Computed values

| Crystal | System | Method | Remark | Largest force drawing HfF4 back toward the surface [eV/Å] | Height gain of the HfF4 at peak restoring force [Å] | Polar angle of the HfF4 flight direction upon escape from the surface [degrees] | in-plane translational energy of HfF4 on leaving the surface [eV] | Rovibrational kinetic energy of HfF4 as it clears the surface [eV] | E_kin of the slab at the instant the ejected HfF4 clears the surface [eV] |
|---|---|---|---|---|---|---|---|---|---|
| fluorinated monoclinic HfO2(-111), with 18.3 F per nm², then modified (O replaced by 2 F: 2.3 per nm²) | recoil ejection of HfF4 from the surface, single trajectory, E_recoil = 10.42 eV, whole-group kick of HfF4 (shared ligands counted) outward along the normal, 3 Hf-F + 2 F-Hf anchoring bonds, Hf depth 1.52 Å below the highest atom, 1.31 nm² cell at 0 K | r2SCAN molecular dynamics | may be off, as the trajectory didn't conserve energy well | 5.06 | 0.77 | 55 | 1.09 | 1.77 | 2.10 |